When HfZrC2 (P4/mmm) is calculated with GGA-PBEsol, the lowest zone-centre optic mode frequency (negative when imaginary) is 185.7 cm-1.
When monoclinic NaOH (P21/m) (+3% uniaxial strain along [010]) is calculated with GGA-PBEsol, the lowest zone-centre optic mode frequency (negative when imaginary) is -339.0 cm-1.
We ran PET-MAD-S 1.6 (machine-learned potential) on WSiC2 (P3m1, trigonal) and found that its lowest zone-centre optic mode frequency (negative when imaginary) is 55.78 cm-1.
We ran PET-MAD-S 1.6 (machine-learned potential) on marcasite-type ruthenium ditelluride and found that its lowest zone-centre optic mode frequency (negative when imaginary) is 104.6 cm-1.